First-principles data

DFT-r2SCAN predicts that interstitial O in Rb2Ba22Si8O39 (P2/m) has a binding energy of a single interstitial O atom of 0.20 eV, a volume occupied by a single inserted O atom of 13.2 Å³ and a change in total magnetization of the cell upon insertion of one O atom of 0.00 μB.
DFT-PBEsol predicts that O at an interstitial site (O_i) in hexagonal Sb3Ti5Zn (P6_3/mcm, no. 193) has a binding energy of a single interstitial O atom of 2.05 eV, a volume occupied by a single inserted O atom of 13.3 Å³ and a change in total magnetization of the cell upon insertion of one O atom of 0.00 μB.
r2SCAN+U predicts that interstitial O in FeInGaO4 (P2/m) has a binding energy of a single interstitial O atom of 1.01 eV, a volume occupied by a single inserted O atom of 8.9 Å³ and a change in total magnetization of the cell upon insertion of one O atom of 0.00 μB.
DFT-r2SCAN gives interstitial O in BaCu2O2 (I41/amd) a binding energy of a single interstitial O atom of 0.64 eV, a volume occupied by a single inserted O atom of 4.6 Å³, a change in total magnetization of the cell upon insertion of one O atom of 0.00 μB and an unsigned volume change induced by one extra oxygen atom of 4.6 Å³.
DFT-r2SCAN gives an O self-interstitial (O_i) in tetragonal Ba2Cu3O6Tm (P4/mmm, no. 123) (remark: 4f moments left out) a binding energy of a single interstitial O atom of 1.10 eV, a volume occupied by a single inserted O atom of 0.1 Å³, a change in total magnetization of the cell upon insertion of one O atom of 0.00 μB and an unsigned volume change induced by one extra oxygen atom of 0.1 Å³.
r2SCAN+U gives an O self-interstitial (O_i) in orthorhombic Fe2O5Sr2 (Ima2, no. 46) (remark: may include the filling of a band) a binding energy of a single interstitial O atom of -0.03 eV.
DFT-r2SCAN predicts that interstitial O in RbLaO(CO3) (P-6m2) (remark: in a cell of 21 atoms) has a binding energy of a single interstitial O atom of 0.32 eV and a volume occupied by a single inserted O atom of 3.5 Å³.
r2SCAN+U predicts that an O self-interstitial (O_i) in monoclinic CoLa16Ni7O32 (P2/m, no. 10) has a binding energy of a single interstitial O atom of 0.62 eV, a volume occupied by a single inserted O atom of 1.5 Å³, a change in total magnetization of the cell upon insertion of one O atom of 2 μB and an unsigned volume change induced by one extra oxygen atom of 1.5 Å³.
DFT-r2SCAN predicts that O at an interstitial site (O_i) in hexagonal Hf5In3 (P6_3/mcm, no. 193) has a binding energy of a single interstitial O atom of 5.44 eV, a volume occupied by a single inserted O atom of -4.7 Å³ and a change in total magnetization of the cell upon insertion of one O atom of 0.00 μB.
DFT-r2SCAN gives O at an interstitial site (O_i) in hexagonal GaGeTi4 (P-6m2, no. 187) a binding energy of a single interstitial O atom of 3.56 eV, a volume occupied by a single inserted O atom of 8.1 Å³ and a change in total magnetization of the cell upon insertion of one O atom of -3.35 μB.
MS2 gives interstitial O in Nb3B2 (P4/mbm) (remark: in a cell of 20 atoms) a binding energy of a single interstitial O atom of 1.46 eV and a volume occupied by a single inserted O atom of 7.6 Å³.
DFT-r2SCAN gives O at an interstitial site (O_i) in Cr3Si-type Nb3Sb a binding energy of a single interstitial O atom of 2.29 eV, a volume occupied by a single inserted O atom of 10.8 Å³ and a change in total magnetization of the cell upon insertion of one O atom of 0.00 μB.
DFT-r2SCAN gives O at an interstitial site (O_i) in tetragonal SiSn2Zr5 (I4/mcm, no. 140) a binding energy of a single interstitial O atom of 4.69 eV, a volume occupied by a single inserted O atom of 9.2 Å³ and a change in total magnetization of the cell upon insertion of one O atom of 0.37 μB.
r2SCAN+U gives an O self-interstitial (O_i) in tetragonal FeO10Si4Sr (P4/ncc, no. 130) a binding energy of a single interstitial O atom of 0.41 eV, a volume occupied by a single inserted O atom of -16.4 Å³, a change in total magnetization of the cell upon insertion of one O atom of 0.00 μB and an unsigned volume change induced by one extra oxygen atom of 16.4 Å³.
DFT-r2SCAN gives O at an interstitial site (O_i) in orthorhombic FeGeTi (Pnma, no. 62) a binding energy of a single interstitial O atom of 1.73 eV, a volume occupied by a single inserted O atom of 8.8 Å³ and a change in total magnetization of the cell upon insertion of one O atom of 0.53 μB.
DFT-r2SCAN gives O at an interstitial site (O_i) in tetragonal GeTi2 (I4/mmm, no. 139) a binding energy of a single interstitial O atom of 4.80 eV, a volume occupied by a single inserted O atom of 4.3 Å³ and a change in total magnetization of the cell upon insertion of one O atom of 3.37 μB.
DFT-r2SCAN predicts that O at an interstitial site (O_i) in orthorhombic B12Nb11W (Imm2, no. 44) has a binding energy of a single interstitial O atom of 0.38 eV, a volume occupied by a single inserted O atom of 10.0 Å³ and a change in total magnetization of the cell upon insertion of one O atom of 0.00 μB.
r2SCAN+U gives an O self-interstitial (O_i) in orthorhombic ordered Ba2.5Sr0.5Fe2O6 (Cmmm, no. 65) a binding energy of a single interstitial O atom of 0.45 eV, a volume occupied by a single inserted O atom of 0.9 Å³, a change in total magnetization of the cell upon insertion of one O atom of 0.00 μB and an unsigned volume change induced by one extra oxygen atom of 0.9 Å³.
DFT-r2SCAN gives O at an interstitial site (O_i) in hexagonal Pb4Zr5 (P6_3/mcm, no. 193) a binding energy of a single interstitial O atom of 3.25 eV, a volume occupied by a single inserted O atom of 14.0 Å³ and a change in total magnetization of the cell upon insertion of one O atom of 0.46 μB.
DFT-r2SCAN gives O at an interstitial site (O_i) in rhombohedral Fe5Ge2Ti3 (R-3m, no. 166) a binding energy of a single interstitial O atom of 1.69 eV, a volume occupied by a single inserted O atom of 9.3 Å³ and a change in total magnetization of the cell upon insertion of one O atom of 0.00 μB.